Calculated properties

NbMoCr2N2 (P4mm)
functional: DFT (PBE)
ΔE_f: -0.53 eV/atom

MnCuCs3O4 (Cmcm)
functional: PBE+U
ΔE_f: -1.54 eV/atom

Al3Ga5Se8 (P3m1)
functional: PBE+D3
remark: doubtful: it includes the strain energy of another functional's geometry
ΔE_f: -0.66 eV/atom

TiZrSn2O6 (P4mm)
functional: PW91
remark: doubtful: it includes the strain energy of another functional's geometry
ΔE_f: -2.40 eV/atom

Pb3Se2Te (Immm)
functional: LAK
remark: doubtful: it includes the strain energy of another functional's geometry
ΔE_f: -0.57 eV/atom

PtN6H12O4 (C2/m)
functional: DFT (LDA)
remark: doubtful: it includes the strain energy of another functional's geometry
ΔE_f: -0.75 eV/atom

Al10CoTb2 (I4/mmm)
functional: DFT (PBE)
ΔE_f: -0.31 eV/atom

Sn2In2Pd (I4mm)
functional: optB88-vdW
remark: doubtful: it includes the strain energy of another functional's geometry
ΔE_f: -0.11 eV/atom

NaSi (Pm-3m)
functional: vdW-DF-cx
ΔE_f: 0.41 eV/atom

W2S3Te (P-6m2), ordered P3m1 structure with 15% unlike-atom pairs
functional: DFT (LDA)
ΔE_f: -0.73 eV/atom

rock-salt VC (Fm-3m)
functional: DFT (PBE)
ΔE_f: -0.50 eV/atom
lab value: formation enthalpy = -101 kJ/mol (298 K)

TiMgO3 (I4/mcm)
functional: DFT (PBEsol)
ΔE_f: -2.82 eV/atom
lab value: TiMgO3 (R-3): formation enthalpy = -1573.6 kJ/mol

HoFe4Si6 (I-42m)
functional: DFT (PBE)
ΔE_f: -0.49 eV/atom

Hf5Ta3Si8 (Pmm2)
functional: DFT (PBEsol)
remark: doubtful: it includes the strain energy of another functional's geometry
ΔE_f: -0.42 eV/atom

Cd3Co2Sm4P6 (Cmcm)
functional: DFT (PBE)
ΔE_f: -0.74 eV/atom

Cu3Ni (P4/mmm)
functional: PET-OMat-S (machine-learned potential)
ΔE_f: 0.01 eV/atom